Calculated properties

We ran r2SCAN meta-GGA on barium hexafluoroiridate(IV) (BaIrF6) in R-3, no. 148 and found that its elastic shear modulus is 25 GPa and its Young's modulus is 63 GPa.
We ran r2SCAN+rVV10 on CuGaGeTe4 in I-4 and found that its cell volume per atom is 29.0 Å^3/atom.
We ran HSE06 hybrid DFT on Cs2Zn3SnP4 in Cm and found that its calculated band-gap energy is 0.82 eV.
We ran r2SCAN meta-GGA on ordered Hf0.25Zr0.75O2 in P-1, no. 2 and found that its self-trapped hole (STH) level above Ev is 1.12 eV, its self-trapping energy of the hole polaron is 0.34 eV and its depth of the small hole polaron state localised on oxygen is 1.12 eV.
We ran r2SCAN meta-GGA on NiMgEr in Cmcm, no. 63 and found that its cell volume per atom is 20.4 Å^3/atom.
We ran r2SCAN meta-GGA on the (111) surface of VAc3N5 in I4/mcm, no. 140 and found that its specific surface energy is 0.94 J/m².
We ran r2SCAN+rVV10 on the (001) surface of In7SbSe20 in Cm and found that its specific surface energy is 0.23 J/m².
We ran r2SCAN+rVV10 on TaFeTe3 in P2_1/m, no. 11 and found that its compression modulus is 29 GPa.